First-principles data

Compound	Symmetry	Case	Functional	Remark	Result
InGaP2(001) (P-4m2) [zincblende (100)] grown on GaP(100) (F-43m), fit 2	-	-	r2SCAN+rVV10	not checked against measurements	band offset VBM(InGaP2) − VBM(GaP) 0.15 eV
Ba3Sb2O6	P-1	electrons as charge carriers	HSE06 with spin–orbit coupling	-	peak τ-scaled power factor σS²/τ at 300 K 8.5 ×10¹⁰ W/(m K² s); peak τ-scaled power factor σS²/τ at 600 K 9.4 ×10¹⁰ W/(m K² s); peak τ-scaled power factor σS²/τ at 900 K 11 ×10¹⁰ W/(m K² s)
NaHgPO4	Cmcm	holes	HSE06 with spin–orbit coupling	-	Seebeck coefficient at 300 K and a carrier concentration of 1e+18 cm⁻³ 681 uV/K; Seebeck coefficient at 300 K and a carrier concentration of 1e+19 cm⁻³ 483 uV/K; Seebeck coefficient at 300 K and a carrier concentration of 1e+20 cm⁻³ 292 uV/K; Seebeck coefficient at 300 K and a carrier concentration of 1e+21 cm⁻³ 129 uV/K
HgZnCl2	I4/mcm	-	r2SCAN+rVV10 shifted to the HSE06 gap	-	absorption coefficient at 589 nm from direct transitions 26 per μm